Computed values

Q: What does DFT (r2SCAN) give for the tetragonal Ni₄Sb₂Y(100) surface (P4₂/mnm) (film thickness 11.1 Å) (remark: doubtful: the cells may differ in a second way, such as a distortion that only some of them made, so their differences needn't come from the stated change)?
A: The work function Φ is 4.06 eV.

Task: estimate the DFT (PBEsol) result for a thin (010)-oriented layer of RuTa₅ (thickness ≈ 14 Å, indexed as {110} in the underlying cubic cell, Hf substituted for the outermost Ta).
Answer: work function Φ 4.61 eV

Q: What does DFT-LDA give for a thin (001)-oriented layer of Cu₂Y₃Zn₄ (approximately 8 Å thick, indexed in the unit cell of the ordered structure)?
A: The work function Φ is 3.83 eV.

Task: estimate the BEEF-vdW result for a (0001) film of TiCo3 (about 8 Å thick, with Pt for the outermost Ti) (remark: doubtful).
Answer: work function Φ 5.18 eV

Q: What does DFT (PBEsol) give for the rhombohedral Cr₄V₃(112̄0) surface (R3m) (film thickness 6.1 Å)?
A: The work function Φ is 4.91 eV.

Task: estimate the DFT (PBEsol) result for the cubic OSc₆Sn₂(111) surface (Fm3̄m) (film thickness 5.1 Å).
Answer: work function Φ 3.79 eV

Task: estimate the hybrid DFT (HSE06) result for the monoclinic Au₂PdSn₄(010) surface (C2/m) (film thickness 10.4 Å).
Answer: work function Φ 4.50 eV

Q: What does DFT (PBEsol) give for the monoclinic Ca₃N₆YZr₂(010) surface (C2/m) (film thickness 10.0 Å)?
A: The work function Φ is 3.84 eV.

Q: What does DFT (PBEsol) give for the cubic CrMo(110) surface (Pm3̄m) (film thickness 12.7 Å)?
A: The work function Φ is 4.72 eV.

Task: estimate the DFT (r2SCAN) result for the (100) surface of Co3Si (I4/mmm) (5.3 Å film) (remark: doubtful).
Answer: work function Φ 4.46 eV

Task: estimate the HISS result for the monoclinic C₃La₂MoW(010) surface (Cm) (film thickness 8.5 Å).
Answer: work function Φ 2.73 eV

Task: estimate the hybrid DFT (HSE06) result for the (001) surface of HfTi4C5 (I4/m) (8.7 Å film) (remark: doubtful).
Answer: work function Φ 4.31 eV

Task: estimate the vdW-DF result for the tetragonal Cu₄Pt₅W(110) surface (P4/mmm) (film thickness 5.9 Å).
Answer: work function Φ 5.15 eV

Q: What does MS0 give for the tetragonal Ag₃Sn(100) surface (I4/mmm) (film thickness 8.4 Å)?
A: The work function Φ is 4.33 eV.

Q: What does DFT-LDA give for a neutral As-on-Se antisite in a sheet of AsSeCl (36-atom cell)?
A: The work function Φ is 6.02 eV.

Task: estimate the DFT (r2SCAN) result for the tetragonal AlCoCuTa(110) surface (P4mm) (film thickness 8.0 Å).
Answer: work function Φ 4.47 eV

Q: What does DFT (r2SCAN) give for the monoclinic Pd₅Se(010) surface (C2/m) (film thickness 4.3 Å)?
A: The work function Φ is 4.89 eV.

Q: What does optB88-vdW give for the monoclinic Au₃Bi₂In₂(001) surface (C2/m) (film thickness 11.5 Å)?
A: The work function Φ is 4.03 eV.

Task: estimate the DFT (PBEsol) result for the orthorhombic GaTi₃(100) surface (Pmmn) (film thickness 4.6 Å).
Answer: work function Φ 4.43 eV

Q: What does DFT-LDA give for the rhombohedral N₄Sc₃Zr₂(101̄1) surface (R3̄m) (film thickness 8.3 Å)?
A: The work function Φ is 3.82 eV.

Q: What does TM give for the tetragonal Ag₂CuMg(100) surface (I4/mmm) (film thickness 4.0 Å) (remark: doubtful)?
A: The work function Φ is 3.94 eV.

Q: What does DFT (PBEsol) give for the orthorhombic Ge₂NiRuTi₂(100) surface (Pmn2₁) (film thickness 7.6 Å)?
A: The work function Φ is 4.45 eV.

Q: What does HISS give for the rhombohedral InSSc₂(112̄0) surface (R3̄m) (film thickness 5.3 Å)?
A: The work function Φ is 3.24 eV.

Q: What does r2SCAN+rVV10 give for the (11-20) surface of Sc4PtNi2Au (R-3m) (6.8 Å film)?
A: The work function Φ is 3.66 eV.

Q: What does DFT-LDA give for a thin (110)-oriented layer of ordered Sr₀.₅Ca₀.₅Ag (thickness ~11 Å, Ba replacing the outermost Ca atoms)?
A: The work function Φ is 1.21 eV.

Q: What does DFT (r2SCAN) give for the monoclinic Cr₂O₈Sr₃(100) surface (C2) (film thickness 12.9 Å)?
A: The work function Φ is 3.34 eV.

Q: What does DFT (r2SCAN) give for the rhombohedral Cu₃Ni₃Ti₂(101̄0) surface (R32) (film thickness 5.9 Å)?
A: The work function Φ is 4.35 eV.

Q: What does DFT (PBEsol) give for the (10-10) surface of W3Mo3Al2 (R32) (4.0 Å film)?
A: The work function Φ is 4.30 eV.

Q: What does DFT (r2SCAN) give for the tetragonal LaMg₂Zn₄(100) surface (I4/mmm) (film thickness 10.4 Å)?
A: The work function Φ is 4.16 eV.

Task: estimate the vdW-DF3-opt1 result for the trigonal NiPdSn₂(101̄0) surface (P3̄m1) (film thickness 13.9 Å).
Answer: work function Φ 4.40 eV

Q: What does DFT (PBEsol) give for the orthorhombic InSnZr(001) surface (Cmcm) (film thickness 4.2 Å)?
A: The work function Φ is 4.13 eV.

Q: What does hybrid DFT (HSE06) give for the (100) surface of SrRuRhP2 (I-4m2) (7.9 Å film)?
A: The work function Φ is 4.18 eV.